Computed values

formula & symmetry & functional & average distance d_avg from Be to the 4 nearest atoms [Å] & average distance d_avg from Mg to the 4 nearest atoms [Å] \\
\hline
BeMg3O4 & Cm, No. 8 & DFT-PBE & 1.779 & 1.973 \\